(110) surface of silicon with every outermost atom terminated by a single hydrogen atom, etch step (*Si)(*SiH)2SiH + HCl(g) → (*SiH)2SiHCl + *SiH (HCl breaking the Si-Si back bond), 1.25 nm² surface cell; HSE06-D3(BJ)//r²SCAN+rVV10 with a CCSD(T) cluster correction (remark: r2SCAN+rVV10 missed its lab check on barriers); activation barrier (from the adsorbed state) 2.49 eV; transition-state energy (relative to the separated reactants) 2.35 eV; reverse barrier 2.70 eV; overall barrier (largest rise from any state to a later one) 2.49 eV
α-cristobalite SiO2(101) with 4.9 Q3 silanols (single Si-OH) per nm², reaction O-MoCl2(OH)2* + H2O → O-MoCl(OH)3* + HCl (co-reactant's ligand exchange; following O-H* + MoCl5 → O-MoCl4* + HCl and then O-MoCl4* + H2O → O-MoCl3(OH)* + HCl and then O-MoCl3(OH)* + H2O → O-MoCl2(OH)2* + HCl; the grafted Mo is bonded to one O of the surface), 1.63 nm² surface cell; HSE06-D3(BJ)//r²SCAN+rVV10 (remark: r2SCAN+rVV10 missed its lab check on barriers; a lower path may exist; other bonds change too); activation barrier (from the adsorbed state) 0.66 eV; transition-state energy (relative to the separated reactants) -0.04 eV; reverse barrier (from an intermediate) 0.48 eV; overall barrier (largest rise from any state to a later one, desorption included) 0.98 eV